Crystal  Space group  experimental value  Method  Result
orthorhombic BaIn2Rh  Cmcm, orthorhombic  -  r2SCAN+rVV10  ρ 7.64 g cm⁻³; decomposition energy (negative if stable) -19 meV atom⁻¹; cohesion energy 3.93 eV/atom; DOS at the Fermi level 0.42 per eV per atom
cubic BiSi31  I-43m, cubic  -  r2SCAN  ρ 2.72 g cm⁻³; decomposition energy (negative if stable) 54 meV atom⁻¹; cohesion energy 4.54 eV/atom; DOS at the Fermi level 0.15 per eV per atom
orthorhombic CaRhSn2  Cmcm, orthorhombic  -  r2SCAN+rVV10  ρ 7.22 g cm⁻³; decomposition energy (negative if stable) -40 meV atom⁻¹; cohesion energy 4.47 eV/atom; DOS at the Fermi level 0.34 per eV per atom
cubic magnesium monoxide  Fm-3m, cubic  density 3.6 g/cm³ (periclase, specific gravity), cohesive energy 1000 kJ/mol  r2SCAN  ρ 3.63 g cm⁻³; decomposition energy (negative if stable) -1584 meV atom⁻¹; cohesion energy 5.26 eV/atom
cubic AuCu26  Fm-3m, cubic  -  r2SCAN  ρ 9.73 g cm⁻³; decomposition energy (negative if stable) 9 meV atom⁻¹; cohesion energy 3.87 eV/atom; DOS at the Fermi level 0.36 per eV per atom
orthorhombic AuSc2  Pnma, orthorhombic  -  LDA  ρ 7.96 g cm⁻³; DOS at the Fermi level 0.87 per eV per atom
cubic Cu26Pb  Fm-3m, cubic  -  PBEsol  ρ 9.67 g cm⁻³; DOS at the Fermi level 0.22 per eV per atom
cubic AsS15Zn16  I-43m, cubic  -  HSE06  ρ 4.13 g cm⁻³
cubic InLi2Rh  F-43m, cubic  -  r2SCAN+rVV10  ρ 6.33 g cm⁻³; decomposition energy (negative if stable) -21 meV atom⁻¹; cohesion energy 3.31 eV/atom; DOS at the Fermi level 0.33 per eV per atom
tetragonal Ge2LaMg2  P4/mmm, tetragonal  -  r2SCAN  ρ 4.92 g cm⁻³; decomposition energy (negative if stable) 16 meV atom⁻¹; cohesion energy 3.65 eV/atom; DOS at the Fermi level 0.32 per eV per atom
Au2HfAl  Fm-3m  -  r2SCAN+rVV10  ρ 14.17 g cm⁻³; decomposition energy (negative if stable) 48 meV atom⁻¹; cohesion energy 5.04 eV/atom; DOS at the Fermi level 0.26 per eV per atom
Ga27As26N  F-43m  -  r2SCAN  ρ 5.32 g cm⁻³; decomposition energy (negative if stable) 34 meV atom⁻¹; cohesion energy 3.32 eV/atom
cubic Cu2ZnZr  Fm-3m, cubic  -  r2SCAN+rVV10  ρ 8.15 g cm⁻³; decomposition energy (negative if stable) -2 meV atom⁻¹; cohesion energy 4.23 eV/atom; DOS at the Fermi level 0.30 per eV per atom
hexagonal thallium(I) orthoborate  P63/m, hexagonal  -  r2SCAN  ρ 7.94 g cm⁻³; decomposition energy (negative if stable) -44 meV atom⁻¹; cohesion energy 4.45 eV/atom
tetragonal CuMg26O27  I4/mmm, tetragonal  -  HSE06  ρ 3.74 g cm⁻³
rhombohedral Ba2CuIO2  R-3m, rhombohedral  -  r2SCAN+rVV10  ρ 5.03 g cm⁻³; decomposition energy (negative if stable) 8 meV atom⁻¹; cohesion energy 4.78 eV/atom